Computed values

crystal  functional  result
form 2 of the Σ5(100) twist GB in Cu with one tight lattice site vacant in a cell enlarged 2-fold  r2SCAN (our DFT code, on a learned potential's structure, mesh ang: 32)  grain boundary segregation energy per defect -0.248 eV; grain boundary excess energy 1.29 J m-2
silicon atom jump along Si(0)-Si(III)-O at the interface between Si(110) and SiO2 (model C, entry 76, with Si-Si distance 2.32 Å and Si-O-Si angle 157°) under an applied strain of -5.0%  PET-MAD (a learned potential)  E_f (relative to the atom in c-Si) 3.63 eV; activation energy for migration 0.831 eV
(10-15) grain boundary in ruthenium with interstitial carbon at both site 1 and site 2  PET-MAD (a learned potential)  grain boundary segregation energy per defect -1.11 eV; grain boundary excess energy 0.598 J m-2; excess free volume 0.380 Å
S hopping along O-Si⁴⁺-O in amorphous SiO2, model C (around 144: Si-O-Si 165° and 142°) at -1.4% strain  r2SCAN (VASP, on a learned potential's structure)  E_f (relative to the atom in c-Si) 2.41 eV; reaction energy ΔE for the diffusion step -0.780 eV